DFT results

PtBr2I2 (C2/m), Te substituting for Br, 1 in 10; TASK; net μ_spin per cell: 1.002 μB; maximum local spin moment: 0.588 μB
MoReS4, 2D sheet; DFT (LDA); ionization potential: 4.90 eV
dimagnesium tricarbide (#12), Si-on-C substitution (5-fold site), substitution level 1/36; DFT-r2SCAN; a: 4.847 angstrom; lattice parameter b: 4.730 angstrom; c: 5.030 angstrom; average distance from the dopant site to its nearest neighbor: 1.742 angstrom; relative variation of the volume per atom: 3.090 %
Li2TlCl3 (#71), (010) face, 5.1 Å thick; DFT-PBEsol; ionization potential: 6.81 eV
K2Pd2CoS4 (Fmmm), (110) surface, 7.9 Å film; MACE-MPA-0 (machine-learned potential); surface energy σ: 0.64 J/m^2
Y6PdBi2 (#189); PET-MAD-S 1.6 (machine-learned potential); elastic constant C44: 39.54 GPa; polycrystalline Poisson's ratio ν (Hill average): 0.272; polycrystalline longitudinal sound velocity: 3.822 km s⁻¹; shear sound speed (polycrystalline): 2.139 km s⁻¹; Debye temperature (elastic): 232.4 K
RuIr3Si2 (Pmc21), Ni substituting for Si (10-fold site), 25% Ni; DFT-r2SCAN; a: 4.007 angstrom; lattice parameter b: 7.582 angstrom; c: 5.218 angstrom; ⟨d_NN⟩ (dopant site, 10-fold coordination): 2.602 angstrom; relative variation of the volume per atom: -0.843 %
Ni2GeSi (#26), (010) face, 5.6 Å thick; DFT-PBEsol; DOS within ~0.2 eV of E_F: 0.641 states/eV per atom
CsNiC3N3S3 (#14), neutral C vacancy (site 3 of 3), 44-site supercell; r²SCAN+rVV10; net μ_spin per cell: 8 μB; maximum local spin moment: 1.594 μB
Sc3In2AlN6 (#10); DFT-r2SCAN; a: 5.515 angstrom; lattice parameter b: 3.160 angstrom; c: 7.784 angstrom; interaxial angle β in the conventional cell: 90.32 deg
W3MoS3Se5 (#156), neutral S vacancy (site 2 of 3), relative to the pure elements, supercell of 36 atoms; r²SCAN+D3(BJ); defect formation energy: 3.83 eV
SbTe (#164), Pd-on-Sb substitution (site 2 of 3), substitution level 1/24; BEEF-vdW; maximum local spin moment: 0.279 μB